| crystal | symmetry | case | method | remark | result | expt. |
|---|---|---|---|---|---|---|
| TiSiC2 | #156 | - | DFT-LDA | - | hole eff. mass (directional harmonic avg.) 0.300 m_e | - |
| Rb2NaRhF6 | #225 | - | DFT-LDA | doubtful | hole eff. mass (directional harmonic avg.) 6.661 m_e | - |
| GaAlN2 | #156 | - | DFT (PBEsol) | - | hole eff. mass (directional harmonic avg.) 0.677 m_e | - |
| B3 ZnO | - | -2.4% uniaxial deformation along [110] | DFT (PBE) | - | hole eff. mass (directional harmonic avg.) 0.336 m_e; energy relative to the unstrained structure 2.600 meV/atom; σ_uniaxial (tensile > 0) -2.745 GPa | unstrained ZnO (wurtzite, P63mc): hole mass = 0.59 m_e |